Calculated properties

[DD-r2SCAN + one-dimensional multiphonon theory with HSE06 coupling] rhombohedral perovskite lanthanum aluminate, Co replacing Al (Co_Al), total spin moment of 0 μB in the 0 charge state and 1 μB in the -1 charge state, with a metastable structure in the -1 charge state (remark: a lower electronic state was found; a real capture probably passes through an excited state; other routes probably dominate; such values missed their lab check badly, and real capture can be far faster): direct multiphonon capture cross-section at 300 K (hole capture at charge -1) = 1.7e-23 cm²
[HSE06 + one-dimensional multiphonon theory] wurtzite zinc oxide, H–vacancy defect pair (H_i–v_Zn), μ_tot(q = 0) = 1 μB, μ_tot(q = -1) = 0 μB (remark: such values missed their lab check badly, and real capture can be far faster): direct multiphonon capture cross-section at 300 K (electron capture at charge 0) = 2.9e-19 cm², direct multiphonon capture cross-section at 150 K (electron capture at charge 0) = 2.8e-20 cm², direct multiphonon capture cross-section at 450 K (electron capture at charge 0) = 1.3e-18 cm², direct multiphonon capture coefficient at 300 K (electron capture at charge 0) = 6.9e-12 cm³/s, activation energy of the capture cross-section near 300 K (electron capture at charge 0) = 0.10 eV
[DD-r2SCAN + one-dimensional multiphonon theory with HSE06 coupling] α-Al2O3 in R-3c, interstitial Ta, net spin 2 μB at charge +1 and 1 μB at charge 0 (remark: from an extrapolated curve; other routes probably dominate; such values missed their lab check badly, and real capture can be far faster): direct multiphonon capture cross-section at 300 K (electron capture at charge +1) = 4.7e-16 cm²
[DD-r2SCAN + one-dimensional multiphonon theory with HSE06 coupling] α-gallium nitride, As–As defect pair (As_N–As_N), μ_tot(q = +2) = 0 μB, μ_tot(q = +1) = 1 μB (remark: depends on where the coupling is taken; such values missed their lab check badly, and real capture can be far faster): direct multiphonon capture cross-section at 300 K (hole capture at charge +1) = 3.4e-17 cm²
[HSE06 + one-dimensional multiphonon theory] 4H-SiC in P63mc, S on C's site next to interstitial C, on the hexagonal site of C, net spin 0 μB at charge +2 and 1 μB at charge +1 (remark: it has rearranged away from the named sites; the pair isn't bound at some charges; the carrier changes its orbital on the way; such values missed their lab check badly, and real capture can be far faster): direct multiphonon capture cross-section at 300 K (hole capture at charge +1) = 7.6e-20 cm², direct multiphonon capture cross-section at 150 K (hole capture at charge +1) = 1.1e-20 cm², direct multiphonon capture cross-section at 450 K (hole capture at charge +1) = 2.1e-19 cm², direct multiphonon capture coefficient at 300 K (hole capture at charge +1) = 6.9e-13 cm³/s, activation energy of the capture cross-section near 300 K (hole capture at charge +1) = 0.07 eV
[HISS + one-dimensional multiphonon theory with HSE06 coupling] diamond cubic silicon in Fd-3m, Si–Sb defect pair (Si_i–Sb_Si), total spin moment of 0 μB in the +1 charge state and 1 μB in the 0 charge state, with a metastable structure in the +1 charge state (remark: it has rearranged away from the named sites; other routes probably dominate; such values missed their lab check badly, and real capture can be far faster): direct multiphonon capture cross-section at 300 K (hole capture at charge 0) = 1.9e-23 cm²
[HSE06 + one-dimensional multiphonon theory] Si2N2O (disilicon dinitride oxide) in Cmc21, Co replacing Si (Co_Si), μ_tot(q = 0) = 5 μB, μ_tot(q = -1) = 4 μB (remark: other routes probably dominate; such values missed their lab check badly, and real capture can be far faster): direct multiphonon capture cross-section at 300 K (hole capture at charge -1) = 1.5e-16 cm², direct multiphonon capture cross-section at 150 K (hole capture at charge -1) = 2.3e-16 cm², direct multiphonon capture cross-section at 450 K (hole capture at charge -1) = 1.3e-16 cm², direct multiphonon capture coefficient at 300 K (hole capture at charge -1) = 1.1e-09 cm³/s, activation energy of the capture cross-section near 300 K (hole capture at charge -1) = -0.01 eV
[HSE06 + one-dimensional multiphonon theory] wurtzite aluminum nitride, S replacing N (S_N), μ_tot(q = +1) = 0 μB, μ_tot(q = 0) = 1 μB (remark: from an extrapolated curve; other routes probably dominate; such values missed their lab check badly, and real capture can be far faster): direct multiphonon capture cross-section at 300 K (electron capture at charge +1) = 3.3e-15 cm², direct multiphonon capture cross-section at 150 K (electron capture at charge +1) = 9.6e-16 cm², direct multiphonon capture cross-section at 450 K (electron capture at charge +1) = 8.5e-15 cm², direct multiphonon capture coefficient at 300 K (electron capture at charge +1) = 7.1e-08 cm³/s, activation energy of the capture cross-section near 300 K (electron capture at charge +1) = 0.06 eV
[HISS + one-dimensional multiphonon theory with HSE06 coupling] zinc-blende indium phosphide in F-43m, Sb replacing In (Sb_In), μ_tot(q = +1) = 1 μB, μ_tot(q = 0) = 0 μB (remark: such values missed their lab check badly, and real capture can be far faster): direct multiphonon capture cross-section at 300 K (electron capture at charge +1) = 2.4e-13 cm²
[HSE06 + one-dimensional multiphonon theory] bixbyite In2O3 in Ia-3, Rh on In's site, on the In site with 6 O neighbours at a mean 2.18 Å, net spin 2 μB at charge +2 and 1 μB at charge +1 (remark: the carrier changes its orbital on the way; the host also self-traps holes; from an extrapolated curve; the repulsion is overstated; such values missed their lab check badly, and real capture can be far faster): direct multiphonon capture cross-section at 300 K (hole capture at charge +1) = 1e-21 cm², direct multiphonon capture cross-section at 150 K (hole capture at charge +1) = 2.2e-23 cm², direct multiphonon capture cross-section at 450 K (hole capture at charge +1) = 6e-21 cm², direct multiphonon capture coefficient at 300 K (hole capture at charge +1) = 5.3e-15 cm³/s, activation energy of the capture cross-section near 300 K (hole capture at charge +1) = 0.12 eV
[r2SCAN + one-dimensional multiphonon theory with HSE06 coupling] HfZrO4 in Pc, Si on Hf's site, net spin 1 μB at charge +1 and 0 μB at charge 0 (remark: it has rearranged away from the named sites; the host also self-traps holes; from an extrapolated curve; such values missed their lab check badly, and real capture can be far faster): direct multiphonon capture cross-section at 300 K (hole capture at charge 0) = 1.3e-16 cm²
[HSE06 + one-dimensional multiphonon theory] m-hafnium oxide, W–Si defect pair (W_Hf–Si_Hf), total spin moment of 2 μB in the 0 charge state and 1 μB in the -1 charge state, with a metastable structure in the -1 charge state (remark: near or past the s-wave limit, so it only shows fast capture; such values missed their lab check badly, and real capture can be far faster): direct multiphonon capture cross-section at 300 K (electron capture at charge 0) = 1e-13 cm², direct multiphonon capture cross-section at 150 K (electron capture at charge 0) = 1.6e-13 cm², direct multiphonon capture cross-section at 450 K (electron capture at charge 0) = 7.6e-14 cm², direct multiphonon capture coefficient at 300 K (electron capture at charge 0) = 9.5e-07 cm³/s, activation energy of the capture cross-section near 300 K (electron capture at charge 0) = -0.02 eV
[HSE06 + one-dimensional multiphonon theory] m-zirconia, Sb replacing Zr (Sb_Zr), μ_tot(q = 0) = 1 μB, μ_tot(q = -1) = 0 μB (remark: one charge is never the lowest (negative U); the host also self-traps holes; other routes probably dominate; such values missed their lab check badly, and real capture can be far faster): direct multiphonon capture cross-section at 300 K (hole capture at charge -1) = 6e-22 cm², direct multiphonon capture cross-section at 150 K (hole capture at charge -1) = 1.7e-22 cm², direct multiphonon capture cross-section at 450 K (hole capture at charge -1) = 3.7e-21 cm², direct multiphonon capture coefficient at 300 K (hole capture at charge -1) = 3.9e-15 cm³/s, activation energy of the capture cross-section near 300 K (hole capture at charge -1) = 0.09 eV